formula  case  functional  remark  result
chlorinated m-HfO2(-111) (2.3 terminal Cl/nm², 6.9 bridging Cl/nm²)  reaction Mo(CO)6 → Mo(CO)5* + CO, cell footprint 1.31 nm², gas pressure set to 10 Pa  transition-state theory on optB88-vdW//r2SCAN+rVV10  r2SCAN+rVV10 missed its lab check on sticking probabilities; includes the strain of a crowded layer  Arrhenius activation energy for reaction from the adsorbed state (250 °C) 1.41 eV; log10 of the surface reaction rate constant relative to the adsorbed state, k in s⁻¹, T = 250 °C 0.4; decadic logarithm of the reverse reaction rate constant, k in s⁻¹, at 250 °C 7.5; log10 of the reactive sticking coefficient at 250 °C -11.8
bare Ru(0001)  reaction HfCp(NMe2)3 → C11H22HfN3* + H* (by C-H scission; HfCp(NMe2)3 = (cyclopentadienyl)tris(dimethylamido)hafnium) at a full inhibitor layer of (dimethylamino)dimethyl(octyl)silane (bound by SiMe2(nOct)(NMe2) → SiC12H28N* + ½ H2; 1.9 per nm²), less one molecule per cell,, 1.57 nm² cell, gas at 10 Pa  transition-state theory on r2SCAN+rVV10  not checked against measurements; the reference layer relaxed to a lower form; with estimated vibrations  Arrhenius activation energy for reaction from the adsorbed state (250 °C) 0.88 eV; log10 of the first-order pre-exponential factor for reaction of the adsorbed species in s⁻¹ at 250 °C 8.4; log10 of the surface reaction rate constant relative to the adsorbed state, k in s⁻¹, T = 250 °C -0.2; decadic logarithm of the reverse reaction rate constant, k in s⁻¹, at 250 °C 5.8; log10 of the reactive sticking coefficient at 250 °C -6.5
bare W(110) surface  reaction C5H7N2* + H2 → IMe + H* at a full inhibitor layer of 1,3-dimethylimidazol-2-ylidene (bound by IMe → C5H7N2* + ½ H2; 3.4 per nm²), cell footprint 1.48 nm², gas pressure set to 10 Pa  transition-state theory on rev-vdW-DF2//r2SCAN+rVV10  r2SCAN+rVV10 missed its lab check on layers' densities and losses; the saddle may be that of another motion  Arrhenius activation energy for reaction from the adsorbed state (250 °C) 0.40 eV; log10 of the surface reaction rate constant relative to the adsorbed state, k in s⁻¹, T = 250 °C 6.3; decadic logarithm of the reverse reaction rate constant, k in s⁻¹, at 250 °C 8.1; log10 of the reactive sticking coefficient at 250 °C -11.5
amorphous Si3N4 film surface with NH2 and NH site densities of 4.3 and 4.3 nm⁻², respectively  reaction [C2H4S2]H* + Hf(NMe2)4 → [C2H4S2]Hf(NMe2)3* + HNMe2 (Hf(NMe2)4 = tetrakis(dimethylamido)hafnium) at a full inhibitor layer of 1,2-ethanedithiol (bound by ethanedithiol + NH2* → C2H5S2* + NH3; 3.4 per nm²), less one molecule per cell,, cell footprint 1.16 nm², gas pressure set to 10 Pa  transition-state theory on optB88-vdW//r2SCAN+rVV10  not checked against measurements; its edge-sharing tetrahedra may be unusually reactive; one patch of a glass that a learned potential made; the reference layer relaxed to a lower form; the slab has a lower form; with estimated vibrations  Arrhenius activation energy for reaction from the adsorbed state (250 °C) 0.26 eV; log10 of the surface reaction rate constant relative to the adsorbed state, k in s⁻¹, T = 250 °C 10.6; decadic logarithm of the reverse reaction rate constant, k in s⁻¹, at 250 °C 8.5; log10 of the reactive sticking coefficient at 250 °C -0.1
bare TiN(100) slab  reaction [CH3O3S]* + Ru(tmm)(CO)3 → [CH3O3S]Ru(tmm)(CO)2* + CO (Ru(tmm)(CO)3 = tricarbonyl(trimethylenemethane)ruthenium) at a full inhibitor layer of methanesulfonic acid (bound by MeSO3H → CH3SO3* + ½ H2; 5.6 per nm²), cell footprint 1.78 nm², gas pressure set to 10 Pa  transition-state theory on rev-vdW-DF2//r2SCAN+rVV10  not checked against measurements; its electronic state is in doubt; with estimated vibrations  Arrhenius activation energy for reaction from the adsorbed state (250 °C) 1.80 eV; log10 of the surface reaction rate constant relative to the adsorbed state, k in s⁻¹, T = 250 °C -6.1
bare Cu(111) surface  reaction [C6H6N]* + CoCp(CO)2 → C5H5* + [C6H6N]Co(CO)2 (CoCp(CO)2 = dicarbonyl(cyclopentadienyl)cobalt) at a full inhibitor layer of aniline (bound by aniline → C6H6N* + ½ H2; 5.4 per nm²), less one molecule per cell,, cell footprint 1.48 nm², gas pressure set to 10 Pa  transition-state theory on r2SCAN+rVV10  not checked against measurements; a higher saddle may lie on the way; a lower path may exist; an inhibitor lifts off the surface, over an unknown barrier; from a constrained structure, not a true saddle; with estimated vibrations  Arrhenius activation energy for reaction from the adsorbed state (250 °C) 2.38 eV; log10 of the first-order pre-exponential factor for reaction of the adsorbed species in s⁻¹ at 250 °C 12.6; log10 of the surface reaction rate constant relative to the adsorbed state, k in s⁻¹, T = 250 °C -10.4; log10 of the reactive sticking coefficient at 250 °C -24.3
Si(100)-(2×1), with one H on each dimer atom, carrying the product of Mo(MeCp)(CO)2(NO) → Mo(MeCp)(CO)(NO)* + CO  reaction MoH(MeCp)(CO)(NO)* + H2 → MoH2(CO)(NO)* + MeCpH, cell footprint 1.18 nm², gas pressure set to 10 Pa  transition-state theory on HSE06-D3(BJ)//r2SCAN+rVV10  not checked against measurements; a lower path may exist  Arrhenius activation energy for reaction from the adsorbed state (250 °C) 1.55 eV; log10 of the surface reaction rate constant relative to the adsorbed state, k in s⁻¹, T = 250 °C -5.9; log10(r_fwd / s⁻¹) per site at 250 °C, reverse reaction neglected -12.7
amorphous SiO2 with 4.1 OH per nm²  reaction O-H* + MoCl5 → O-MoCl4* + HCl at a full inhibitor layer of (dimethylamino)dimethyl(octyl)silane (bound by SiMe2(nOct)(NMe2) + H* → SiC10H23* + C2H7N; 2.8 per nm²), less one molecule per cell,, 1.45 nm² cell, gas at 10 Pa  transition-state theory on rev-vdW-DF2//r2SCAN+rVV10  not checked against measurements; one patch of a glass that a learned potential made; the reference layer relaxed to a lower form; the slab has a lower form; with estimated vibrations  Arrhenius activation energy for reaction from the adsorbed state (400 °C) 0.61 eV; log10 of the surface reaction rate constant relative to the adsorbed state, k in s⁻¹, T = 400 °C 6.1; decadic logarithm of the reverse reaction rate constant, k in s⁻¹, at 400 °C 9.9; log10 of the reactive sticking coefficient at 400 °C -7.0